First-principles data

Crystal, Space group, Case, Functional, Remark, Result, measured
monoclinic SnGe2Sb6S3Te9, Cm, -, rVV10, -, average nearest-neighbor distance around Ge (CN = 3) 2.840 Å; average nearest-neighbor distance around Sn (CN = 3) 3.021 Å, -
hexagonal AlB2 (aluminum boride), P6/mmm, -, SevenNet-0 (machine-learned potential), -, ΔH_f -0.1 eV per atom, formation enthalpy -0.231 eV/atom (hexagonal)
trigonal ordered Ga0.5Al0.5As, P3m1, "(11-20) surface, 10.0 Å thick film", GGA-PBEsol, -, computed minimum direct band gap 1.479 eV, -
rhombohedral Mg4InSb (magnesium indium antimonide), R-3m, "neutral Mg antisite on the In site, 24 atoms per supercell, pure elements as reference", GGA-PBE, -, formation energy E_f 1.2 eV, -
orthorhombic Hf2IrPtSi2 (hafnium iridium platinum silicide), Pmc21, -, GGA-PBEsol, -, D(E) averaged from about 0.4 eV below to about 0.4 eV above E_F 0.468 states/eV per atom, -
ordered Bi2Te1.5S1.5, -, isolated sheet, GGA-PBE, -, average electron effective mass 0.13 mₑ, -
KInS2, R-3m, "(11-20) surface, 5.8 Å film", GGA-PBEsol, -, E_vac − E_CBM 2.9 eV, -
cubic SnSe2 (tin selenide), Fd-3m, -, SevenNet-l3i5 (machine-learned potential), -, bulk modulus 28 GPa, -
trigonal MnFeTe2 (manganese iron telluride), P-3m1, -, MACE-MPA-0 (machine-learned potential), -, bulk modulus 45 GPa, -
monoclinic Ga3P2As, Cm, "neutral Ga antisite on the As site (site 2 of 2), 36 atoms per supercell, pure elements as reference", SCAN, doubtful: it includes the strain energy of another functional's geometry, formation energy E_f 2.2 eV, -
orthorhombic Hg2PbSnS4 (mercury lead tin sulfide), Cmmm, -, HSE, -, computed energy gap 0.0 eV, -
monoclinic Sc2TaNbO8 (scandium tantalum niobium oxide), P2, "neutral Sc monovacancy (site 2 of 2), 24 atoms per supercell, pure elements as reference", r2SCAN+D3(BJ), doubtful: it includes the strain energy of another functional's geometry, formation energy E_f 15.5 eV, -
ilmenite-type CdSnO3, -, "(11-20) surface, 5.5 Å thick film", r2SCAN+D3(BJ), -, E_vac − E_CBM 5.0 eV, -
rhombohedral TlBiSeTe, R3m, "(11-20) surface, 8.7 Å thick film", optB88-vdW, doubtful: it includes the strain energy of another functional's geometry, surface energy 0.4 J/m2, -
HfZrVN3, P3m1, "(11-20) surface, 4.7 Å film", r²SCAN, doubtful, vacuum work function 3.4 eV, -
orthorhombic In2GaP2As, Imm2, "(1 0 0) surface, 6.2 Å thick film", DFT-LDA, -, computed minimum direct band gap 0.946 eV, -
rhombohedral ScGaAl2O6 (scandium gallium aluminum oxide), R3, -, DFT-LDA, doubtful, harmonic average of the effective mass of holes over crystal directions 4.270 mₑ, -
trigonal ordered Hf0.5Zr0.5N, P-3m1, "neutral Hf monovacancy, 32 atoms/cell", GGA-PBEsol, -, D(E) averaged from about 0.4 eV below to about 0.4 eV above E_F 0.267 states/eV per atom, -
tetragonal ordered Cu3P0.5As0.5, P4/mmm, "neutral As antisite on the Cu site (next to 4 As and 8 Cu), 32 atoms per supercell, pure elements as reference", MACE-MPA-0 (machine-learned potential), -, formation energy E_f 1.1 eV, -
rhombohedral Al4Hf3C6 (aluminum hafnium carbide), R-3m, "neutral interstitial O atom, 52 atoms per supercell, pure elements as reference", r²SCAN, doubtful: it includes the strain energy of another functional's geometry, formation energy E_f -0.5 eV, -
tetragonal Sc-Mo-Ga compound ScMo2Ga4, I4/mmm, -, MACE-MPA-0 (machine-learned potential), -, bulk modulus 141 GPa, -
orthorhombic GeSi4C, Imm2, "neutral Si monovacancy (site 4 of 4), 30 atoms/cell", DFT-LDA, -, D(E) averaged from about 0.4 eV below to about 0.4 eV above E_F 0.181 states/eV per atom, -
tetragonal ZrTaC2 (zirconium tantalum carbide), P4/mmm, "(1 1 0) surface, 9.1 Å thick film", r²SCAN, doubtful: it includes the strain energy of another functional's geometry, surface energy 1.5 J/m2, -
monoclinic Ni8Al4BiSb3 (nickel aluminum bismuth antimonide), Cm, -, r²SCAN, -, D(E) averaged from about 0.4 eV below to about 0.4 eV above E_F 0.365 states/eV per atom, -
Zr3Se4Te2, P3m1, "neutral Se vacancy (site 3 of 4), 36-atom cell", DFT-LDA, doubtful, D(E) averaged from about 0.4 eV below to about 0.4 eV above E_F 0.324 states/eV per atom, -
MnS, R-3m, "neutral S vacancy, 28-atom cell, Mn-rich", TPSS, doubtful: it includes the strain energy of another functional's geometry, formation energy E_f 1.9 eV, -
wurtzite GaN, P63mc, "neutral N vacancy, 36-atom cell, Ga-rich", PET-OMat-S (machine-learned potential), -, formation energy E_f 1.8 eV, -
Na3Li3CdBr8, C2/m, "neutral Li vacancy (site 2 of 2), 30-atom cell, from the pure elements", PW91, doubtful: it includes the strain energy of another functional's geometry, formation energy E_f 3.9 eV, -
rhombohedral PbSiGe2, R3m, "(11-20) surface, 4.2 Å thick film", GGA-PBEsol, -, valence band maximum below the vacuum level 4.7 eV, -
monoclinic ordered Sn0.25Si0.25Ge0.5, Cm, -, GGA-PBE, -, average nearest-neighbor distance around Ge (CN = 4) 2.562 Å, -
monoclinic Ga4AlP4As, Cm, "neutral As antisite on the P site (site 1 of 4), 30 atoms per supercell, pure elements as reference", PBEsol+D3(BJ), doubtful: it includes the strain energy of another functional's geometry, formation energy E_f 0.2 eV, -
monoclinic HfZrSe2Te2, P2/m, "isolated sheet, 4L", PBE+D3(BJ), -, computed energy gap 0.0 eV, -